Calculated properties

Formula & Symmetry & System & Theory & Remark & Result \\
\hline
gallium monoarsenide & - & Be-vacancy pair (Be_Ga–V_Ga), net spin 0 μB at charge 0 and 1 μB at charge -1, in a metastable form at charge -1 & HISS & the same atoms are lower as another defect; the spin is unsure; may be a broken-symmetry spin state; such values missed their lab check & spectral width of the emission at T = 0 K (e⁻ capture, initial q = 0) 0.16 eV; emission FWHM at 0 K for hole capture in charge state -1 0.12 eV \\
CuAu-I ordered In0.5Ga0.5As & P-4m2 & Re substituting for Ga, net spin 1 μB at charge +1 and 0 μB at charge 0 & DD-r²SCAN & such values missed their lab check & spectral width of the emission at T = 0 K (e⁻ capture, initial q = +1) 0.09 eV; emission FWHM at 0 K for hole capture in charge state 0 0.09 eV \\
ordered Hf0.5Zr0.5O2 & Pc & Ta substituting for Hf, net spin 0 μB at charge +1 and 1 μB at charge 0 & DD-r²SCAN & the host also self-traps holes; such values missed their lab check & emission FWHM at 0 K for hole capture in charge state 0 0.56 eV \\
α-quartz silicon(IV) oxide & - & C-Li pair (C_O–Li_i), net spin 2 μB at charge +1 and 1 μB at charge 0, in a metastable form at charge 0 & DD-r²SCAN & the pair isn't bound at some charges; such values missed their lab check & spectral width of the emission at T = 0 K (e⁻ capture, initial q = +1) 0.73 eV; emission FWHM at 0 K for hole capture in charge state 0 0.72 eV \\
A-lanthanum sesquioxide & - & C substituting for La, net spin 1 μB at charge -4 and 0 μB at charge -5 & DD-r²SCAN & the same atoms are lower as another defect; an unsure charge correction; the host also self-traps holes; such values missed their lab check & emission FWHM at 0 K for hole capture in charge state -5 0.43 eV \\
4H-carborundum & - & Cl substituting for C complexed with vanadium substituting for Si, on the hexagonal site of C and the hexagonal site of Si, net spin 2 μB at charge 0 and 3 μB at charge -1, in a metastable form at charge 0 & DD-r²SCAN & the spin is unsure; depends on the cell's size; such values missed their lab check & emission FWHM at 0 K for hole capture in charge state -1 0.48 eV \\
monoclinic ZrO2 & P21/c & Ti on Zr's site, net spin 1 μB at charge -1 and 2 μB at charge -2 & DD-r²SCAN & the host also self-traps holes; such values missed their lab check & emission FWHM at 0 K for hole capture in charge state -2 0.58 eV \\
bixbyite diindium trioxide & Ia-3 & N-vacancy pair (N_O–V_O), net spin 0 μB at charge +3 and 1 μB at charge +2, in a metastable form at charge +2 & DFT-HSE06 & one charge is never the lowest (negative U); the pair isn't bound at some charges; depends on the cell's size; the host also self-traps holes; such values missed their lab check & emission FWHM at 0 K for hole capture in charge state +2 0.34 eV \\